First-principles data

crystal & space group & functional & V$_{MLIP}$ (MLIP-relaxed geometry, not DFT-relaxed) [A^3/atom] & MLIP formation energy (MLIP-relaxed structure, no DFT relaxation) [eV per atom] & energy relative to competing phases from a machine-learning potential, on a geometry optimized with the potential but not with DFT [meV atom⁻¹] \\
\hline
As$_2$Bi$_3$Sb & Cm & a learned potential, on a structure that the potential relaxed and DFT didn't & 29.46 & 0.035 & 38 \\